Computed values

When Pd12Zn3In (P4/mmm) is calculated with r2SCAN, the electrons per atom (filled shells, Pd 4d) is 9.4, the band centre from the Fermi level (filled shells, Pd 4d) is -2.60 eV, the electrons per atom (filled shells, Zn 3d) is 10, the band centre from the Fermi level (filled shells, Zn 3d) is -7.00 eV, the electrons per atom (filled shells, In 5s) is 1.1 and the band centre from the Fermi level (filled shells, In 5s) is -6.14 eV.

When Na2MgZrS4 (P2/m) is calculated with HSE06, the theoretical least direct gap is 1.99 eV and the theoretical band gap with spin-orbit coupling is 1.97 eV.

When BiGaSeO6 (P-31c) is calculated with r2SCAN, the mean Bader charge (Bi) is 2.13 e, the mean Bader charge (Ga) is 2.02 e, the mean Bader charge (Se) is 2.90 e and the mean Bader charge (O) is -1.18 e.

We ran r2SCAN on SrNbSi2O7 (C2) and found that its Curie temperature is 8.7 K, its mean field temperature is 12 K, its Curie Weiss temperature is 12 K, its magnon bandwidth is 12 meV, its spin wave stiffness is 28 meV Å² and its exchange stiffness is 0.08 pJ/m.